Calculated properties

PBE0-D3(BJ)//ωB97X-D3(BJ) gives the product complex of the gas-phase abstraction Ru(CH2CHCH2)2(cod) + CH3 → Ru(cyclo[CH2CH2CHCHCH2CHCHCH])(CH2CHCH2)2 + CH4 (doublet; cod: 1,5-cyclooctadiene) (remark: not checked against measurements) an enthalpy at 298 K relative to the separated reactants of -64.3 kJ/mol.

ωB97M-V//ωB97X-D3(BJ) predicts that the product complex of the gas-phase protolysis Ir(cod)Cp + CH3OH → Ir(CH3O)(cod) + CpH (singlet; cod: 1,5-cyclooctadiene) (remark: not checked against measurements) has an enthalpy at 298 K relative to the separated reactants of 87.9 kJ/mol.

PW6B95-D3(BJ)//ωB97X-D3(BJ) gives the reactant complex of the gas-phase reaction MoOCl4 + Si(OH)3(Si(OH)3) → MoO(Si(OH)3)Cl3 + SiCl(OH)3 (singlet; second reactant: a molecular model of an oxygen vacancy, which is an Si-Si bond; surface modeled: silica) (remark: not checked against measurements) an enthalpy at 298 K relative to the separated reactants of -73.9 kJ/mol.

ωB97M-V//ωB97X-D3(BJ) predicts that the reactant complex of the gas-phase abstraction Mo((CH3)3CN)2Cl2 + SiCl3 → Mo((CH3)3CN)2Cl + SiCl4 (spin doublet) (remark: not checked against measurements) has an enthalpy at 298 K relative to the separated reactants of -32.8 kJ/mol.

PBE0-D3(BJ)//ωB97X-D3(BJ) predicts that the product complex of the gas-phase protolysis Sb(N(CH3)2)3 + CH3OH → Sb(N(CH3)2)2(CH3O) + HN(CH3)2 (singlet) (remark: not checked against measurements) has an enthalpy at 298 K relative to the separated reactants of -56.9 kJ/mol.

PW6B95-D3(BJ)//ωB97X-D3(BJ) gives the precursor complex in the gas-phase ligand metathesis of RhF<sub>6</sub> with Zn(C<sub>2</sub>H<sub>5</sub>)<sub>2</sub> giving Rh(C<sub>2</sub>H<sub>5</sub>)F<sub>5</sub> and Zn(C<sub>2</sub>H<sub>5</sub>)F (S = 3/2) (remark: not checked against measurements) an enthalpy at 298 K relative to the separated reactants of -402.9 kJ/mol.

ωB97M-V//ωB97X-D3(BJ) gives the product complex (PC) for the ligand exchange Ga(C<sub>2</sub>H<sub>5</sub>)(CH<sub>3</sub>)<sub>2</sub>(g) + Zn(C<sub>2</sub>H<sub>5</sub>)<sub>2</sub>(g) → Ga(C<sub>2</sub>H<sub>5</sub>)<sub>2</sub>(CH<sub>3</sub>)(g) + Zn(C<sub>2</sub>H<sub>5</sub>)(CH<sub>3</sub>)(g) (total electron spin 0) (remark: not checked against measurements) an enthalpy at 298 K relative to the separated reactants of -34.9 kJ/mol.

ωB97M-V//ωB97X-D3(BJ) predicts that the reactant complex of the gas-phase reaction Si(CH3)2(N(CH3)2)2 + Si(NH2)(OSiH3)3 → Si(CH3)2(NH2)(N(CH3)2) + Si(OSiH3)3(N(CH3)2) (singlet; second reactant: a molecular model of an amino group on oxide; surface modeled: silicon oxynitride) (remark: not checked against measurements) has an enthalpy at 298 K relative to the separated reactants of -31.4 kJ/mol.

ωB97M-V//ωB97X-D3(BJ) gives the reactant complex of the gas-phase ligand exchange Cu(P(CH3)3)(acac) + SiH2Cl2 → Cu(P(CH3)3)Cl + SiH2ClOC(CH3)(CHC(CH3)(O)) (singlet; acac: acetylacetonate) (remark: not checked against measurements) an enthalpy at 298 K relative to the separated reactants of -37.2 kJ/mol.

PW6B95-D3(BJ)//ωB97X-D3(BJ) predicts that the precursor complex in the gas-phase ligand metathesis of Al(CH<sub>3</sub>)<sub>2</sub>Cl with TiCl<sub>4</sub> giving Al(CH<sub>3</sub>)Cl<sub>2</sub> and Ti(CH<sub>3</sub>)Cl<sub>3</sub> (total electron spin 0) (remark: not checked against measurements) has an enthalpy at 298 K relative to the separated reactants of -53.9 kJ/mol.

r2SCAN-D4//ωB97X-D3(BJ) predicts that the product complex of the gas-phase protolysis Ni(EtCp)2 + HCl → Ni(EtCp)Cl + EtCpH (triplet; EtCpH: 1-ethylcyclopentadiene) (remark: not checked against measurements) has an enthalpy at 298 K relative to the separated reactants of -34.3 kJ/mol.

PBE0-D3(BJ)//ωB97X-D3(BJ) gives the reactant complex of the gas-phase insertion Ni(tmeda)Cl2 + SiF2 → Ni(SiClF2)(tmeda)Cl (triplet; tmeda: tetramethylethylenediamine) (remark: not checked against measurements) an enthalpy at 298 K relative to the separated reactants of -101.6 kJ/mol.

ωB97M-V//ωB97X-D3(BJ) gives the reactant complex of the gas-phase insertion NbH3Cp2 + SiF2 → NbH2(SiHF2)Cp2 (total electron spin 0) (remark: not checked against measurements) an enthalpy at 298 K relative to the separated reactants of -47.7 kJ/mol.

PW6B95-D3(BJ)//ωB97X-D3(BJ) gives the reactant complex of the gas-phase ligand exchange InCl3 + SiH2I2 → InCl2I + SiH2ClI (singlet) (remark: not checked against measurements) an enthalpy at 298 K relative to the separated reactants of -46.0 kJ/mol.

ωB97M-V//ωB97X-D3(BJ) gives the product complex (PC) for the ligand exchange InCl<sub>3</sub>(g) + SiH(CH<sub>3</sub>)<sub>3</sub>(g) → InHCl<sub>2</sub>(g) + SiCl(CH<sub>3</sub>)<sub>3</sub>(g) (total electron spin 0) (remark: not checked against measurements) an enthalpy at 298 K relative to the separated reactants of -77.8 kJ/mol.

PBE0-D3(BJ)//ωB97X-D3(BJ) gives the post-abstraction complex for Ti(CH<sub>3</sub>)Cl<sub>3</sub> + SiH<sub>3</sub> → Ti(CH<sub>3</sub>)Cl<sub>2</sub> + SiH<sub>3</sub>Cl (gas phase) (spin doublet) (remark: not checked against measurements) an enthalpy at 298 K relative to the separated reactants of -83.8 kJ/mol.

ωB97M-V//ωB97X-D3(BJ) gives the product complex of the gas-phase abstraction Sc(acac)3 + OH → Sc(CH3C(O)CHC(CH2)O)(acac)2 + H2O (doublet; acac: acetylacetonate) (remark: not checked against measurements) an enthalpy at 298 K relative to the separated reactants of -125.6 kJ/mol.

PW6B95-D3(BJ)//ωB97X-D3(BJ) predicts that the product complex of the gas-phase protolysis Ru(MeCp)2 + CH3OH → Ru(CH3O)(MeCp) + MeCpH (singlet; MeCpH: 1-methylcyclopentadiene) (remark: not checked against measurements) has an enthalpy at 298 K relative to the separated reactants of 139.1 kJ/mol.

ωB97M-V//ωB97X-D3(BJ) predicts that the product complex (PC) for the ligand exchange Nb(CH<sub>3</sub>)<sub>3</sub>Cl<sub>2</sub>(g) + Zn(C<sub>2</sub>H<sub>5</sub>)<sub>2</sub>(g) → Nb(C<sub>2</sub>H<sub>5</sub>)(CH<sub>3</sub>)<sub>2</sub>Cl<sub>2</sub>(g) + Zn(C<sub>2</sub>H<sub>5</sub>)(CH<sub>3</sub>)(g) (total electron spin 0) (remark: not checked against measurements) has an enthalpy at 298 K relative to the separated reactants of -30.0 kJ/mol.

r2SCAN-D4//ωB97X-D3(BJ) gives the reactant complex of the gas-phase abstraction Ru(dmbd)(CO)3 + O → Ru(CH3C(CH2)C(CH2)CH2)(CO)3 + OH (triplet; dmbd: 2,3-dimethylbutadiene) (remark: not checked against measurements) an enthalpy at 298 K relative to the separated reactants of -141.8 kJ/mol.

PW6B95-D3(BJ)//ωB97X-D3(BJ) gives an intermediate complex in the ligand exchange RuCl₂(CO)₃ + Al(CH₃)₃ → Ru(CH₃)Cl(CO)₃ + Al(CH₃)₂Cl in the gas phase (total spin 0, having both the existing and the new bonds) (remark: not checked against measurements) an enthalpy at 298 K relative to the separated reactants of -163.9 kJ/mol.

ωB97M-V//ωB97X-D3(BJ) gives the reactant complex of the gas-phase protolysis MoH2(EtCp)2 + HCl → MoH2(EtCp)Cl + EtCpH (singlet; EtCpH: 1-ethylcyclopentadiene) (remark: not checked against measurements) an enthalpy at 298 K relative to the separated reactants of -35.1 kJ/mol.

PBE0-D3(BJ)//ωB97X-D3(BJ) gives the post-reaction complex of the gas-phase protolysis Si(OCH<sub>3</sub>)<sub>3</sub>(OH) + H<sub>2</sub>O → Si(OCH<sub>3</sub>)<sub>2</sub>(OH)<sub>2</sub> + CH<sub>3</sub>OH (total electron spin 0) (remark: not checked against measurements) an enthalpy at 298 K relative to the separated reactants of -32.4 kJ/mol.

PBE0-D3(BJ)//ωB97X-D3(BJ) predicts that the reactant complex of the gas-phase abstraction Nb((CH3)3CN)(N(CH3)2)3 + CH3 → Nb((CH3)3CN)(CH3NCH2)(N(CH3)2)2 + CH4 (doublet) (remark: not checked against measurements) has an enthalpy at 298 K relative to the separated reactants of -9.1 kJ/mol.